DFT results

1. Mo segregated to the coincidence interface between Ir(111) and N-terminated wurtzite AlN(000-1), ground-state solute site, one solute per 0.77 nm² of interface, lattice-matched at 4:3 surface cells with a 30° twist, AlN strained by 1% and 1%: DFT-r2SCAN (remark: an idealized interface, with no sites tried inside the AlN) shortest Mo-Ir distance from the solute 2.61 Å, Bader charge of the Mo solute 1.24 e, Hirshfeld magnetic moment of the Mo solute 0.00 μB, Voronoi volume of the Mo solute 13.9 Å³
2. the second transition state in the aqueous cleavage of the Si-N bond of Si(CH3)(OH)2-NHSiH3 (a cluster model of SiCN) by HF with HCl, 3 further explicit waters, etchant at 1 mol/L, its parts already together, associative path; at this point: Si-N breaks: B3LYP-D4/C-PCM Si-N distance (bond to the leaving group) 2.494 Å, magnitude of the imaginary frequency 106 cm-1
3. trigonal YOF, arsenic on the oxygen site: DFT-HSE06 (remark: the carriers may be the host's own; a charge may not be stable; not checked against measurements) highest stable charge 7 e
4. 4H-SiC, complex formed by phosphorus on the silicon site and sulfur on the carbon site, 4H polytype, charge +1, Cs symmetry, local vibrational mode: the 3rd highest of 3, mostly of atoms other than the defect's P, in a phonon gap: DFT-r2SCAN share of the mode's kinetic energy (on a C 1.80 Å from the defect's P, the higher in share of 2 such) 0.43, share of the mode's kinetic energy (on a C 1.80 Å from the defect's P, the lower in share of 2 such) 0.13, share of the mode's kinetic energy (on a Si 2.48 Å from the defect's P, the higher in share of 2 such) 0.12, share of the mode's kinetic energy (on a C 1.81 Å from the defect's P) 0.05, share of the mode's kinetic energy (on a Si 2.48 Å from the defect's P, the lower in share of 2 such) 0.04
5. a-Ga-Zn-O (cation ratio Ga:Zn = 1:1), Ga atom (bonded to 4 O; 4.00 Å from the defect) at an O vacancy with one H 2.4 Å away (charge -1; as H on metal; the missing O was bonded to 1 Ga and 2 Zn; the metals nearest to the vacant site are Ga at 1.4 Å, Zn at 1.6 Å, Zn at 1.7 Å, Ga at 3.3 Å and Ga at 3.4 Å): DFT-r2SCAN (remark: not checked against measurements; a learned potential made the glass; metals trap two of the electrons; without the cell's charged background, about 0.2 eV higher per unit of positive charge; with the core hole its sign may differ) initial-state Ga 1s binding-energy shift (relative to its element's mean in the defect-free film) -0.03 eV, initial-state Ga 1s binding-energy shift (relative to the same atom without the defect) -0.05 eV
6. amorphous In-Ga oxide (In:Ga = 1:5), Ga atom (bonded to 4 O at 1.86 to 1.92 Å), defect-free, quenched sample 7: r2SCAN with semicore states (remark: such values missed their lab check; a learned potential made the glass) quadrupole coupling C_Q of ⁷¹Ga -25.3 MHz
7. amorphous SiO2 with a surface OH density of 4.1 nm⁻², band of the bend of OH bonded to Si (mixed with the Si-O stretch of OH bonded to Si; the 2nd highest in wavenumber of 3 such; one mode per cell) at the reacting site after the step O-H* + SiMe2(NMe2)2 → O-SiMe(NMe2)2* + CH4, 1.5 nm² surface cell: r2SCAN+rVV10 (remark: not checked against measurements; one small patch, and a learned potential made the glass; the product may have lower forms) infrared intensity (per cell, field normal to the surface) 4.0 km/mol
8. tetragonal IrO2 (P42/mnm, #136), B bound to the Ir vacancy, B at a site neighboring 3 O: DFT-r2SCAN Bader charge of B 2.39 e, Bader volume of B 1.6 Å³
9. hydrogen interstitial defect in a-In-Si-O, In/Si = 14/1, mean over samples: HSE06 + transition-state theory with r2SCAN prefactors (remark: a learned potential made the glass; the activation energy is too high, to judge by measurements on In-Ga-Zn oxides) log10 of the defect's diffusivity in cm²/s (charge +1, at 100 °C) -17.8, log10 of the defect's diffusivity in cm²/s (charge +1, at 200 °C) -14.4, log10 of the defect's diffusivity in cm²/s (charge +1, at 300 °C) -12.1, log10 of the defect's diffusivity in cm²/s (charge +1, at 400 °C) -10.6
10. tetragonal CuAl2 (I4/mcm, #140), C16 phase, under uniaxial tensile stress along [100]: DFT-PBEsol true tensile stress (at 12.5% tensile strain) 11.8 GPa, true tensile stress (at 15% tensile strain) 10.6 GPa
11. (10-10) surface of GaN with one NH2 group on each outermost gallium atom and one hydrogen atom on each outermost nitrogen atom, reaction N-Ga(NMe2)2* + NH3 → N-Ga(NH2)(NMe2)* + HNMe2 (co-reactant's ligand exchange; following N-H* + Ga(NMe2)3 → N-Ga(NMe2)2* + HNMe2; the grafted Ga is bonded to one NH and one NH2 of the surface), cell area 0.99 nm²: HSE06-D3(BJ)//r2SCAN+rVV10 calculated gap of the thin slab with its surface states (before the step) 2.37 eV, highest occupied level of the slab (before the step, relative to vacuum) -5.11 eV, lowest unoccupied level of the slab (before the step, relative to vacuum) -2.74 eV, calculated gap of the thin slab with its surface states (after the step, with any gaseous product gone) 3.29 eV, highest occupied level of the slab (after the step, with any gaseous product gone, relative to vacuum) -5.49 eV, lowest unoccupied level of the slab (after the step, with any gaseous product gone, relative to vacuum) -2.19 eV
12. amorphous InGaZnO4 with 6.9 OH per nm², band of the bend of OH bonded to Ga and Ti (the lower in wavenumber of 2 such; one mode per cell) at the reacting site after the step O-H* + TiCl4 → O-TiCl3* + HCl, 1.2 nm² cell: rev-vdW-DF2 (remark: not checked against measurements; one small patch, and a learned potential made the glass; the product may have lower forms) infrared intensity (per cell, field normal to the surface) 9.7 km/mol
13. HfCp(NMe2)3 adsorbed on aminated monoclinic HfO2(001), with 3.8 bridging NH2 and 3.8 bridging OH per nm², molecular adsorption, coverage 0.95 nm⁻²: r2SCAN+rVV10 (remark: not checked against measurements; the surface is metastable, as it has a lower form) adsorption energy (negative if bound) -1.09 eV
14. 2H-WSe2, phosphorus on the selenium site, 2H polytype, at the measured lattice, charge -1, C3v symmetry, local vibrational mode: the highest of 2: RPBE harmonic wavenumber 375 cm-1
15. isolated Cu adatom on Zn(0001) at an A step (square microfacet): transition-state theory on r2SCAN+rVV10 (remark: this method missed its lab check on barriers; the adatom is metastable, as it's lower once it enters or rearranges the surface; only a scale, as the barrier is under 3 kT) rate per path of descending the step by exchange (25 °C) 1.8e+12 s⁻¹, rate per path of descending the step by exchange (100 °C) 1.8e+12 s⁻¹, rate per path of descending the step by exchange (250 °C) 1.8e+12 s⁻¹, rate per path of descending the step by exchange (400 °C) 1.9e+12 s⁻¹
16. a-In-Ga-O (cation ratio In:Ga = 1:2), O atom (bonded to 1 In and 2 Ga; 3.34 Å from the defect) at an O vacancy holding one H (charge +1; as H on metal; the missing O was bonded to 1 In and 3 Ga; nearest metals Ga at 1.9 Å, Ga at 1.9 Å, Ga at 2.4 Å, In at 2.7 Å and Ga at 3.2 Å): DFT-r2SCAN (remark: such values missed their lab check; a learned potential made the glass) quadrupole coupling C_Q of ¹⁷O 5.00 MHz, field-gradient asymmetry η 0.56